DFT (PBEsol) predicts that the step along [010] on the (100) surface of Co (cobalt) (No. 225) (no reconstruction, monolayer-high, from the (401) vicinal surface with 6.9 Å wide terraces) (remark: the same calculation in r2SCAN+rVV10 missed its lab check) has a step formation energy per period of 413 meV and a step formation energy per length of 119.4 meV/Å. r2SCAN+rVV10 on rescaled PBEsol geometries predicts that the step along [1-10] on the (110) surface of Cu (copper) (No. 225) (no reconstruction, monolayer-high, from the (9 9 1̄) vicinal surface with 16.1 Å wide terraces) (remark: this method missed its lab check; not converged with the slab's thickness or the k-mesh) has a step formation energy per period of 19 meV and a step formation energy per length of 7.6 meV/Å.